First-principles data

Compound; Space group; System; experiment; Theory; Remark; Result
monoclinic InPd2Sb; P21/c; -; -; OFR2; doubtful: it includes the strain energy of another functional's geometry; E_f -0.5 eV per atom
tetragonal CoIn2Sc3; P4/mmm; -; -; WC; doubtful: a missing or small moment may come from starting with too little spin, or none; net spin moment 0.1 μ_B/atom
HfTaSi; P4/nmm; (100) surface, 11.3 Å film; -; HSE06 hybrid DFT; -; DOS within ~0.2 eV of EF 0.490 states/eV per atom
γ-O2Te; -; (100) surface, slab thickness = 4.3 Å; bulk O2Te (amorphous): optical gap 3.79 eV (UV optical absorption); HSE06 hybrid DFT; -; calculated bandgap 4.8 eV
KRbCdCl2Br2; Cmcm; -; -; PET-OMAD-S+D3(BJ) (machine-learned potential); -; E_f -1.7 eV per atom
Y3ScIn4; P4/mmm; (110) surface, 12.9 Å film; -; HSE06 hybrid DFT; -; vacuum work function 3.7 eV
BaSrF2; R-3m; (11-20) surface, 11.0 Å film; -; r2SCAN-L; -; vacuum work function 2.2 eV
orthorhombic Al8Ga3La3; Immm; lead-for-gallium substitution (12-fold site), 1/9 substitution; -; r2SCAN+SOC; -; DOS within ~0.4 eV of EF 0.341 states/eV per atom